{"formula": "non-crystalline InGaZnO4", "case": "O atom (bonded to 1 In and 3 Zn; 3.22 Å from the defect) at an O vacancy holding one H (charge -1; as H on metal; the missing O was bonded to 2 In, 1 Ga and 1 Zn; nearest metals Zn at 1.6 Å, Ga at 2.2 Å, In at 2.4 Å, Ga at 3.1 Å and In at 3.3 Å)", "xc": "r²SCAN", "remark": "such values missed their lab check; a learned potential made the glass; metals trap two of the electrons, and in HSE06 such forms are almost never as stable as charge +1", "quadrupole coupling C_Q of ¹⁷O [MHz]": 2.99, "field-gradient asymmetry η": 0.85}